Computed values

| compound | space group | system | functional | result |
|---|---|---|---|---|
| Ni20InSn2B6 (111) | Fm-3m | NSP calculation | DFT-r2SCAN | surface energy 1.90 J/m2 |
| Pt14Te25 | P3 | - | optB86b-vdW | energy of formation -0.35 eV/atom |
| Ruddlesden-Popper Ba2SnO4 | I4/mmm | interstitial O | DFT-r2SCAN | binding energy of one added O atom -0.72 eV; volume that one added O atom takes up 10.2 Å³ |
| ZnBeS2 | I-42d | - | DFT-r2SCAN | volume 16.8 Å³/atom |
| Ba2LaCu3O7 | Pmmm | - | DFT-r2SCAN | density 6.64 g/cm³; energy above competing phases 5 meV/atom; cohesive energy 5.07 eV/atom; states at Fermi level 0.23 per eV per atom |
| Lu3Pd4 | R-3 | (4-3-11) surface | r²SCAN+rVV10 | work function 3.70 eV |
| Be4PoTe3 (120) | Pmn21 | - | r²SCAN+rVV10 | surface energy 0.50 J/m2 |
| half-Heusler ZrNiGe | F-43m | - | DFT-HSE06 | calculated band gap 0.83 eV |
| TiAu3 | I4/mmm | - | DFT-r2SCAN | bulk modulus 159 GPa |
| YSi3 | I4/mmm | - | DFT-r2SCAN | calculated band gap 0.00 eV |
| Cs16Ag8Bi7AuCl48 | I4/mmm | - | DFT-r2SCAN | density 4.22 g/cm³; energy above competing phases 9 meV/atom; cohesive energy 2.99 eV/atom; states at Fermi level 0.09 per eV per atom |
| Na6Ca4(O2)(SO4)6 | P1 | - | DFT-HSE06 | calculated band gap 5.16 eV |